First-principles data

K2LiNbSe4 (#70)
functional: HSE
theoretical electronic band gap: 2.56 eV

AgIn2PSe2 (#119)
functional: HSE
theoretical minimum vertical gap between the valence and conduction bands: 0.86 eV